Simulation summary

At the r2SCAN+U level, SrFeTeO₆ (space group C2) (remark: without scattering by spins) shows a lattice thermal conductivity along a at 300 K by the Boltzmann equation in r2SCAN+U of 7.53 W/(m K), a lattice thermal conductivity along b at 300 K by the Boltzmann equation in r2SCAN+U of 7.18 W/(m K), a lattice thermal conductivity along c at 300 K by the Boltzmann equation in r2SCAN+U of 4.18 W/(m K), a lattice thermal conductivity in its best direction at 300 K by the Boltzmann equation in r2SCAN+U of 7.53 W/(m K) and a mean lattice thermal conductivity with one isotope of each element at 300 K by the Boltzmann equation in r2SCAN+U of 6.33 W/(m K).

According to r2SCAN+U, Gd₂TiO₅ (space group Pnma) (remark: without scattering by spins) has a lattice thermal conductivity along a at 300 K by the Boltzmann equation in r2SCAN+U of 5.27 W/(m K), a lattice thermal conductivity along b at 300 K by the Boltzmann equation in r2SCAN+U of 9.48 W/(m K), a lattice thermal conductivity along c at 300 K by the Boltzmann equation in r2SCAN+U of 5.60 W/(m K), a lattice thermal conductivity in its best direction at 300 K by the Boltzmann equation in r2SCAN+U of 9.48 W/(m K) and a mean lattice thermal conductivity with one isotope of each element at 300 K by the Boltzmann equation in r2SCAN+U of 6.83 W/(m K).

According to r2SCAN+U, delafossite CuGaO2 (space group R-3m) has a lattice thermal conductivity along a at 300 K by the Boltzmann equation in r2SCAN+U of 23.45 W/(m K), a lattice thermal conductivity along b at 300 K by the Boltzmann equation in r2SCAN+U of 23.45 W/(m K), a lattice thermal conductivity along c at 300 K by the Boltzmann equation in r2SCAN+U of 39.97 W/(m K), a lattice thermal conductivity in its best direction at 300 K by the Boltzmann equation in r2SCAN+U of 39.97 W/(m K), a free path beyond which half of the heat is carried at 300 K by the Boltzmann equation in r2SCAN+U of 117.5 nm and a mean lattice thermal conductivity with one isotope of each element at 300 K by the Boltzmann equation in r2SCAN+U of 29.45 W/(m K).

According to r2SCAN+U, CoPt₃O₆ (space group Cmmm) (remark: without scattering by spins) has a lattice thermal conductivity along a at 300 K by the Boltzmann equation in r2SCAN+U of 26.50 W/(m K), a lattice thermal conductivity along b at 300 K by the Boltzmann equation in r2SCAN+U of 21.61 W/(m K), a lattice thermal conductivity along c at 300 K by the Boltzmann equation in r2SCAN+U of 38.27 W/(m K), a lattice thermal conductivity in its best direction at 300 K by the Boltzmann equation in r2SCAN+U of 38.27 W/(m K) and a mean lattice thermal conductivity with one isotope of each element at 300 K by the Boltzmann equation in r2SCAN+U of 29.03 W/(m K).

According to r2SCAN+U, BaGd₂NiO₅ (space group Immm) (remark: without scattering by spins) has a lattice thermal conductivity along a at 300 K by the Boltzmann equation in r2SCAN+U of 3.73 W/(m K), a lattice thermal conductivity along b at 300 K by the Boltzmann equation in r2SCAN+U of 2.86 W/(m K), a lattice thermal conductivity along c at 300 K by the Boltzmann equation in r2SCAN+U of 2.29 W/(m K), a lattice thermal conductivity in its best direction at 300 K by the Boltzmann equation in r2SCAN+U of 3.73 W/(m K) and a mean lattice thermal conductivity with one isotope of each element at 300 K by the Boltzmann equation in r2SCAN+U of 2.97 W/(m K).

According to r2SCAN+U, MgNiAs2O7 (space group P21/c) (remark: without scattering by spins) has a lattice thermal conductivity along a at 300 K by the Boltzmann equation in r2SCAN+U of 3.50 W/(m K), a lattice thermal conductivity along b at 300 K by the Boltzmann equation in r2SCAN+U of 3.47 W/(m K), a lattice thermal conductivity along c at 300 K by the Boltzmann equation in r2SCAN+U of 4.03 W/(m K), a lattice thermal conductivity in its best direction at 300 K by the Boltzmann equation in r2SCAN+U of 4.19 W/(m K) and a mean lattice thermal conductivity with one isotope of each element at 300 K by the Boltzmann equation in r2SCAN+U of 3.51 W/(m K).

At the r2SCAN+U level, MgVO₃ (space group Cmcm) (remark: without scattering by spins) shows a lattice thermal conductivity along a at 300 K by the Boltzmann equation in r2SCAN+U of 14.09 W/(m K), a lattice thermal conductivity along b at 300 K by the Boltzmann equation in r2SCAN+U of 10.57 W/(m K), a lattice thermal conductivity along c at 300 K by the Boltzmann equation in r2SCAN+U of 14.16 W/(m K), a lattice thermal conductivity in its best direction at 300 K by the Boltzmann equation in r2SCAN+U of 14.16 W/(m K) and a mean lattice thermal conductivity with one isotope of each element at 300 K by the Boltzmann equation in r2SCAN+U of 13.02 W/(m K).

According to r2SCAN+U, tusionite (MnSn(BO₃)₂) (remark: without scattering by spins) has a lattice thermal conductivity along a at 300 K by the Boltzmann equation in r2SCAN+U of 12.37 W/(m K), a lattice thermal conductivity along b at 300 K by the Boltzmann equation in r2SCAN+U of 12.37 W/(m K), a lattice thermal conductivity along c at 300 K by the Boltzmann equation in r2SCAN+U of 8.01 W/(m K), a lattice thermal conductivity in its best direction at 300 K by the Boltzmann equation in r2SCAN+U of 12.37 W/(m K) and a mean lattice thermal conductivity with one isotope of each element at 300 K by the Boltzmann equation in r2SCAN+U of 11.21 W/(m K).

According to r2SCAN+U, Y2Mn2O7 (space group Fd-3m) (remark: without scattering by spins) has a lattice thermal conductivity along a at 300 K by the Boltzmann equation in r2SCAN+U of 5.82 W/(m K), a lattice thermal conductivity along b at 300 K by the Boltzmann equation in r2SCAN+U of 5.82 W/(m K), a lattice thermal conductivity along c at 300 K by the Boltzmann equation in r2SCAN+U of 5.82 W/(m K), a lattice thermal conductivity in its best direction at 300 K by the Boltzmann equation in r2SCAN+U of 5.82 W/(m K) and a mean lattice thermal conductivity with one isotope of each element at 300 K by the Boltzmann equation in r2SCAN+U of 5.83 W/(m K).

According to r2SCAN+U, CaCrP₂O₇ (space group P-1) (remark: without scattering by spins) has a lattice thermal conductivity along a at 300 K by the Boltzmann equation in r2SCAN+U of 2.33 W/(m K), a lattice thermal conductivity along b at 300 K by the Boltzmann equation in r2SCAN+U of 3.16 W/(m K), a lattice thermal conductivity along c at 300 K by the Boltzmann equation in r2SCAN+U of 1.72 W/(m K), a lattice thermal conductivity in its best direction at 300 K by the Boltzmann equation in r2SCAN+U of 3.22 W/(m K) and a mean lattice thermal conductivity with one isotope of each element at 300 K by the Boltzmann equation in r2SCAN+U of 2.40 W/(m K).

At the r2SCAN+U+rVV10 level, Hg₂WO₄ (space group C2/c) shows a lattice thermal conductivity along a at 300 K by the Boltzmann equation in r2SCAN+U of 2.22 W/(m K), a lattice thermal conductivity along b at 300 K by the Boltzmann equation in r2SCAN+U of 0.99 W/(m K), a lattice thermal conductivity along c at 300 K by the Boltzmann equation in r2SCAN+U of 2.58 W/(m K), a share of the heat-carrying phonons' scattering that is by four-phonon collisions at 300 K by the Boltzmann equation in r2SCAN+U of 19.9 %, a free path beyond which half of the heat is carried at 300 K by the Boltzmann equation in r2SCAN+U of 19.9 nm and a mean lattice thermal conductivity with one isotope of each element at 300 K by the Boltzmann equation in r2SCAN+U of 2.24 W/(m K).

According to r2SCAN+U, double perovskite Mn₂CrSbO₆ (remark: without scattering by spins) has a lattice thermal conductivity along a at 300 K by the Boltzmann equation in r2SCAN+U of 4.32 W/(m K), a lattice thermal conductivity along b at 300 K by the Boltzmann equation in r2SCAN+U of 4.12 W/(m K), a lattice thermal conductivity along c at 300 K by the Boltzmann equation in r2SCAN+U of 4.64 W/(m K), a lattice thermal conductivity in its best direction at 300 K by the Boltzmann equation in r2SCAN+U of 4.98 W/(m K) and a mean lattice thermal conductivity with one isotope of each element at 300 K by the Boltzmann equation in r2SCAN+U of 4.47 W/(m K).

At the r2SCAN+U level, Ca₂Mn₃O₈ (space group C2/m) (remark: without scattering by spins) shows a lattice thermal conductivity along a at 300 K by the Boltzmann equation in r2SCAN+U of 13.18 W/(m K), a lattice thermal conductivity along b at 300 K by the Boltzmann equation in r2SCAN+U of 18.69 W/(m K), a lattice thermal conductivity along c at 300 K by the Boltzmann equation in r2SCAN+U of 21.16 W/(m K), a lattice thermal conductivity in its best direction at 300 K by the Boltzmann equation in r2SCAN+U of 21.18 W/(m K) and a mean lattice thermal conductivity with one isotope of each element at 300 K by the Boltzmann equation in r2SCAN+U of 17.59 W/(m K).

According to r2SCAN+U, YScV₂O₈ (space group I-4m2) has a lattice thermal conductivity along a at 300 K by the Boltzmann equation in r2SCAN+U of 2.69 W/(m K), a lattice thermal conductivity along b at 300 K by the Boltzmann equation in r2SCAN+U of 2.69 W/(m K), a lattice thermal conductivity along c at 300 K by the Boltzmann equation in r2SCAN+U of 3.17 W/(m K), a lattice thermal conductivity in its best direction at 300 K by the Boltzmann equation in r2SCAN+U of 3.17 W/(m K), a free path beyond which half of the heat is carried at 300 K by the Boltzmann equation in r2SCAN+U of 4.9 nm and a mean lattice thermal conductivity with one isotope of each element at 300 K by the Boltzmann equation in r2SCAN+U of 2.85 W/(m K).

According to r2SCAN+U+rVV10, In2V2O7 (space group C2/m) (remark: without scattering by spins) has a lattice thermal conductivity along a at 300 K by the Boltzmann equation in r2SCAN+U of 4.90 W/(m K), a lattice thermal conductivity along b at 300 K by the Boltzmann equation in r2SCAN+U of 4.54 W/(m K), a lattice thermal conductivity along c at 300 K by the Boltzmann equation in r2SCAN+U of 4.94 W/(m K), a mean lattice thermal conductivity with one isotope of each element at 300 K by the Boltzmann equation in r2SCAN+U of 4.78 W/(m K) and a lattice thermal conductivity in its best direction at 300 K by the Boltzmann equation in r2SCAN+U of 5.05 W/(m K).

According to r2SCAN+U, NiGaW2O8 (space group Pc) (remark: without scattering by spins) has a lattice thermal conductivity along a at 300 K by the Boltzmann equation in r2SCAN+U of 7.80 W/(m K), a lattice thermal conductivity along b at 300 K by the Boltzmann equation in r2SCAN+U of 5.10 W/(m K), a lattice thermal conductivity along c at 300 K by the Boltzmann equation in r2SCAN+U of 5.85 W/(m K), a lattice thermal conductivity in its best direction at 300 K by the Boltzmann equation in r2SCAN+U of 7.80 W/(m K) and a mean lattice thermal conductivity with one isotope of each element at 300 K by the Boltzmann equation in r2SCAN+U of 6.11 W/(m K).